DFT results

Hf-doped rutile TiO2 (5 Hf replacing Ti in 8 formula units), one quasi-random cell, stress-free, space group Imm2, the ideal rutile cell's axes a ≤ b, single domain at 0 K and fixed strain by GGA-PBEsol (remark: the same calculation in r2SCAN+rVV10 missed its lab check; the cell is polar, so this may be a frozen ferroelectric's response; undoped rutile TiO2 comes out much too soft) → lowest principal static permittivity 29.2, middle principal static permittivity 53.8, highest principal static permittivity 56.9